Computed values

r²SCAN predicts that CoPdNi2Si8 in No. 8 (biaxially strained by +0.8% in the (010) plane) has a longest distance from Si to its first shell of neighbours of 2.949 Å and a strain normal to the (010) plane of -0.655 %.